With r2SCAN with HSE06 band edges, we obtain for an indium vacancy in Li4InAsO6 [C2] (remark: further charges may be stable) a number of singly occupied orbitals in the +2 charge state of 1, a number of singly occupied orbitals in the +1 charge state of 0.00, a number of singly occupied orbitals in the -2 charge state of 1 and a number of singly occupied orbitals in the -3 charge state of 0.00.
Calculations on a cesium-on-sodium antisite in CsNaTiO3 [Cmcm] with r2SCAN with HSE06 band edges yield a number of singly occupied orbitals in the +1 charge state of 1 and a number of singly occupied orbitals in the 0 charge state of 0.00.
Calculations on a barium-on-platinum antisite in Ba2PtZrO6 [Fm-3m] with r2SCAN with HSE06 band edges (remark: further charges may be stable) yield a number of singly occupied orbitals in the -1 charge state of 1 and a number of singly occupied orbitals in the -2 charge state of 0.00.
Calculations on a magnesium-on-germanium antisite in olivine-type Mg2GeS4 with r2SCAN with HSE06 band edges (remark: further charges may be stable) yield a number of singly occupied orbitals in the +2 charge state of 0.00, a number of singly occupied orbitals in the -1 charge state of 1 and a number of singly occupied orbitals in the -2 charge state of 0.00.
With r2SCAN+rVV10 with HSE06 band edges, we obtain for vanadium on the tin site in Mg2SnSiAs4 [I-4] a number of singly occupied orbitals in the +1 charge state of 0.00, a number of singly occupied orbitals in the 0 charge state of 1 and a number of singly occupied orbitals in the -1 charge state of 2.
Calculations on boron on the oxygen site in bixbyite scandium oxide with r2SCAN with HSE06 band edges yield a number of singly occupied orbitals in the +3 charge state of 0.00, a number of singly occupied orbitals in the +2 charge state of 1, a number of singly occupied orbitals in the +1 charge state of 0.00, a number of singly occupied orbitals in the 0 charge state of 1, a number of singly occupied orbitals in the -1 charge state of 0.00 and a number of singly occupied orbitals in the -3 charge state of 0.00.
With r2SCAN with HSE06 band edges, we obtain for tungsten on the niobium site in Sr2InNbO6 [P2_1/c] a number of singly occupied orbitals in the +1 charge state of 0.00, a number of singly occupied orbitals in the 0 charge state of 1 and a number of singly occupied orbitals in the -1 charge state of 2.
With r2SCAN with HSE06 band edges, we obtain for a scandium vacancy in yttrium scandate (YScO3) [Pnma] (remark: further charges may be stable) a number of singly occupied orbitals in the +1 charge state of 0.00, a number of singly occupied orbitals in the -2 charge state of 1 and a number of singly occupied orbitals in the -3 charge state of 0.00.
Calculations on nitrogen on the oxygen site in hafnium titanate (HfTiO4) [I4_1/a] with r2SCAN with HSE06 band edges (remark: further charges may be stable) yield a number of singly occupied orbitals in the +3 charge state of 0.00, a number of singly occupied orbitals in the +2 charge state of 1 and a number of singly occupied orbitals in the -1 charge state of 0.00.
With r2SCAN with HSE06 band edges, we obtain for yttrium on the barium site in barium pentafluoroaluminate (BaAlF5) [P2_1/c] (crystallographic site 4e, x/a = 0.28, y/b = 0.23, z/c = 0.02) a number of singly occupied orbitals in the +1 charge state of 0.00, a number of singly occupied orbitals in the 0 charge state of 1 and a number of singly occupied orbitals in the -1 charge state of 0.00.
With r2SCAN+rVV10 with HSE06 band edges, we obtain for aluminum on the arsenic site in arsenic triselenide (As2Se3) [P-1] (Wyck. 2i, x/a = 0.39, y/b = 0.69, z/c = 0.67) (remark: further charges may be stable) a number of singly occupied orbitals in the 0 charge state of 0.00, a number of singly occupied orbitals in the -1 charge state of 1 and a number of singly occupied orbitals in the -2 charge state of 0.00.
With r2SCAN+rVV10 with HSE06 band edges, we obtain for a rubidium vacancy in Rb2Mg5As4 [Cmcm] (remark: further charges may be stable) a number of singly occupied orbitals in the 0 charge state of 1 and a number of singly occupied orbitals in the -1 charge state of 0.00.
With r2SCAN with HSE06 band edges, we obtain for bromine on the selenium site in Ta2Pd3Se8 [Pbam] (Wyck. 4h, x/a = 0.07, y/b = 0.38, z/c = 0.5) a number of singly occupied orbitals in the +1 charge state of 0.00 and a number of singly occupied orbitals in the 0 charge state of 1.
With r2SCAN+rVV10 with HSE06 band edges, we obtain for interstitial scandium in Sc2GeSe4 [Fd-3m] a number of singly occupied orbitals in the +3 charge state of 0.00, a number of singly occupied orbitals in the +2 charge state of 1, a number of singly occupied orbitals in the +1 charge state of 0.00 and a number of singly occupied orbitals in the 0 charge state of 1.
With r2SCAN with HSE06 band edges, we obtain for Ba vacancy in Ba2Sc2(B2O5)(BO3)2 [C2/c] (remark: further charges may be stable) a number of singly occupied orbitals in the -1 charge state of 1 and a number of singly occupied orbitals in the -2 charge state of 0.00.
With r2SCAN+rVV10 with HSE06 band edges, we obtain for chlorine on the oxygen site in iodyl disulfate (S2I2O11) [P2_1/c] (crystallographic site 4e, x/a = 0.08, y/b = 0.67, z/c = 0.68) a number of singly occupied orbitals in the +1 charge state of 0.00, a number of singly occupied orbitals in the 0 charge state of 1 and a number of singly occupied orbitals in the -1 charge state of 0.00.